DFT results

- TiGePTe2 in R3m: DFT-LDA density of states N(E) averaged over approximately E_F ± 0.2 eV 0.436 states/eV per atom
- SnGe4Si in No. 156: PET-MAD-S 1.6 (machine-learned potential) bulk modulus B 61 GPa
- SrZrO3 in Pnma, (001) surface, 8.6 Å film: HSE06@PBE computed band gap 5.2 eV
- TaNbC2 in P4/mmm: GGA-PBE density of states N(E) averaged over approximately E_F ± 0.4 eV 0.337 states/eV per atom
- AlGa3N4 in No. 8, (010) face, 7.9 Å thick film: MACE-MPA-0+D3(BJ) (machine-learned potential) γ_surf 2.1 J/m²
- tetragonal CrB in I41/amd: GGA-PBEsol ΔE_f -0.6 eV/atom [measured: CrB (orthorhombic, Cmcm): formation enthalpy -75.4 kJ/mol]
- Ga4InAs3Sb2 in No. 8: GGA-PBE cell volume per atom 27 Å3/atom
- InGaSe2 in P1: HSE computed band gap 1.4 eV
- molybdenum diphosphide (MoP2) in No. 12: GGA-PBEsol cell volume per atom 14 Å3/atom
- fcc copper, Fe_Cu, 1/27 substitution: DFT-LDA (remark: doubtful: it includes the strain energy of another functional's geometry) energy of substitution 1.0 eV
- GeSi5N8 in No. 82, B_Si (site 2 of 2), 1/10 substitution: PBE+D3(BJ) (remark: doubtful: it includes the strain energy of another functional's geometry) energy of substitution 2.8 eV
- δ′-NbN in P63/mmc, (10-10) surface, 7.7 Å film: GGA-PBEsol (remark: doubtful: it includes the strain energy of another functional's geometry) γ_surf 2.7 J/m²
- polar orthorhombic hafnium oxide in No. 29, (100) face, 5.3 Å thick film: GGA-PBE γ_surf 1.1 J/m²
- B20 cobalt monosilicide in No. 198, Ni_Co, 1/16 substitution: GGA-PBE a 4.433 Å, average distance from the dopant site to its 13 nearest neighbors 2.545 Å, per-atom volume change ΔV/V_0 0.221 %
- InGaAs2 in P3m1, neutral As vacancy (next to 1 Ga and 3 In), 36-atom cell, from the pure elements: DFT-LDA (remark: doubtful: it includes the strain energy of another functional's geometry) formation enthalpy 1.9 eV
- cubic cobalt hexafluorozirconate, Sc_Zr, 1/4 substitution: r2SCAN+rVV10 (remark: doubtful: it includes the strain energy of another functional's geometry) energy of substitution 0.2 eV